Calculated properties

crystal & space group & functional & interband ε_2 averaged over 800–2500 nm \\
\hline
Ag2Au3Zn3 & Immm & DFT-r2SCAN & 27 \\
Sc2HfNi4Ge4 & Immm & DFT-r2SCAN & 28 \\
Pt4Cu3Sb & I4/mmm & DFT-r2SCAN & 21 \\
Sc4Mg3In2 & P-3m1 & DFT-r2SCAN & 40 \\
LaPd4S2 & P4_2/mnm & DFT-r2SCAN & 13 \\
Ti2Pd2Zn3 & C2/m & DFT-r2SCAN & 38 \\
Sc4ZrP5 & Immm & DFT-r2SCAN & 11 \\
Sr2Mg & I4/mmm & DFT-r2SCAN & 22 \\
ordered Ba0.5Sr0.5Ga0.5Al0.5 & Amm2 & DFT-r2SCAN & 18 \\
RuSbTe & Pmn2_1 & DFT-r2SCAN & 6.7 \\
Ba3RhAu & P21/m & DFT-r2SCAN & 19 \\
Pd4AuZn3 & P4/mmm & DFT-r2SCAN & 23 \\